Calculated properties

When the Ir1 Te6 V2 (010) surface (C2/m) (film thickness 7.9 Å) is calculated with hybrid DFT (HSE06) (remark: doubtful: it includes the strain energy of another functional's geometry), the E_surf is 0.78 J/m².
When the Ca2 Ge1 Zn3 (010) surface (Pmc21) (film thickness 7.7 Å) is calculated with DFT (LDA) (remark: doubtful: it includes the strain energy of another functional's geometry), the E_surf is 1.38 J/m².
When the Ca3 Ga2 Pt4 (110) surface (C2/m) (film thickness 7.8 Å) is calculated with vdW-DF-cx (remark: doubtful: it includes the strain energy of another functional's geometry), the E_surf is 1.32 J/m².
When the Al1 Cu6 (11-20) surface (R-3m) (film thickness 5.2 Å) is calculated with HISS (remark: doubtful: it includes the strain energy of another functional's geometry), the E_surf is 1.43 J/m².
When the (10-10) surface of MgAl2B6 (P6/mmm) (18.2 Å film) is calculated with WC (remark: doubtful: it includes the strain energy of another functional's geometry), the E_surf is 2.85 J/m².
We ran DFT (LDA) on the Cd1 S5 Zn4 (100) surface (Imm2) (film thickness 7.7 Å) (remark: doubtful: it includes the strain energy of another functional's geometry) and found that its E_surf is 0.68 J/m².
We ran HSE12 on the (110) surface of HfTa5Mo4 (P4/mmm) (4.5 Å film) (remark: doubtful: it includes the strain energy of another functional's geometry) and found that its E_surf is 2.76 J/m².
When the Pb2 S1 Se1 (001) surface (P4/nmm) (film thickness 12.3 Å) is calculated with r²SCAN+SOC, the E_surf is 0.15 J/m².
When the Au1 Pt2 Sr4 (0001) surface (R-3m) (film thickness 8.5 Å) is calculated with PET-OMAD-S (machine-learned potential), the E_surf is 0.39 J/m².
When the Co1 Fe1 Mn1 Ti1 (110) surface (F-43m) (film thickness 6.1 Å) is calculated with DFT (r2SCAN) (remark: doubtful), the E_surf is 2.20 J/m².
When the Ga1 In1 N5 Sc3 (010) surface (Imm2) (film thickness 9.0 Å) is calculated with hybrid DFT (HSE06), the E_surf is 1.04 J/m².
We ran DFT-PBEsol on the Mo3 W2 (110) surface (I4/mmm) (film thickness 6.7 Å) and found that its E_surf is 3.40 J/m².